Computed values

- RbIr2Sb2 in I4/mmm, interstitial B atom: r2SCAN+rVV10 (remark: with the framework broken) binding energy of a single interstitial B atom -1.03 eV
- AuInSe2 in I-42m: r2SCAN+rVV10 mass density 7.02 g/cm3, energy relative to the most stable decomposition products 11 meV/atom, cohesive energy (E_coh) 3.37 eV atom⁻¹
- Cu2In2Te3S in C2, interstitial C atom: r2SCAN+rVV10, against HSE06's band edges position of the defect's donor level below E_CBM 0.89 eV, energy separation between the deepest defect level and the nearest band edge 0.10 eV
- YCo6P4 in P-6m2: r²SCAN mass density 7.30 g/cm3, energy relative to the most stable decomposition products 33 meV/atom, cohesive energy (E_coh) 4.87 eV atom⁻¹, N(E_F) 0.31 per eV per atom
- Sc4As3Te in Cmmm, interstitial P atom: r²SCAN binding energy of a single interstitial P atom -2.39 eV, relaxation volume of one P interstitial 29.6 Å3, M_tot(host cell + one P atom) − M_tot(host cell) 0.00 μ_B
- Li4Ti2V3O10 in P-1: r2SCAN+U volume per atom 9.5 A^3/atom
- PrZnAl (001) in C2/m: r²SCAN surface energy γ 0.88 J/m2
- Ho4In3 in I4/mmm: r2SCAN+rVV10 modulus of rigidity (G) 30 GPa, elastic modulus 77 GPa
- CaFe2O4-type BaHo2O4: r²SCAN donor level depth E_C − E_D (hydrogenic model) 45.1 meV, effective Bohr radius of a hydrogenic donor 8.8 angstrom, static permittivity ε_s in the screened Coulomb potential of a point charge 17.8
- Bi2Al4O9 in Pbam, Zn replacing Bi: the study of a defect (r2SCAN, against HSE06's band edges, with one trapped carrier's self-interaction removed) E_form (mid-gap Fermi level, growth conditions favoring the defect) 1.55 eV
- Sr2LuNbO6 double perovskite (001): r²SCAN surface energy γ 1.21 J/m2
- Fe2Co5Sn in Pbam: r²SCAN ΔE_f 0.06 eV atom⁻¹